Computed values

| Formula | Space group | Method | Result |
|---|---|---|---|
| TaMoPt2Al4 | Pmmm, #47 | vdW-DF2 | electronic density of states near the Fermi level (within about 0.2 eV) 0.604 states/eV per atom |
| CdZn2SeTe2 | P3m1, #156 | DFT-r2SCAN | hole effective mass (harmonic mean over directions) 0.245 m₀ |